Mg$_{4}$Te$_{3}$Se (#155); r²SCAN+rVV10; bulk modulus: 32 GPa
W$_{4}$V$_{2}$O$_{17}$ (#10); r²SCAN; bulk modulus: 59 GPa
Be$_{2}$SiC$_{2}$ (#115); r²SCAN; bulk modulus: 216 GPa
BeZn$_{2}$Cs$_{2}$Te$_{4}$ (#72); r²SCAN; bulk modulus: 23 GPa
CrGa$_{3}$O$_{6}$ (#11); r²SCAN+U; bulk modulus: 184 GPa
Mn$_{2}$SiB$_{2}$ (#65); r²SCAN; bulk modulus: 176 GPa
Na$_{2}$Ge$_{2}$Se$_{5}$ (#33); r²SCAN+rVV10; bulk modulus: 22 GPa
Ga$_{3}$InSb$_{2}$As$_{2}$ (#5); r²SCAN+rVV10; bulk modulus: 61 GPa